With DFT (r2SCAN), we obtain for SnTiZr2O8 (space group C222) an energy of mixing from ZrTiO4 and ZrSnO4 in the I-4m2 structure of 0.761 meV/atom.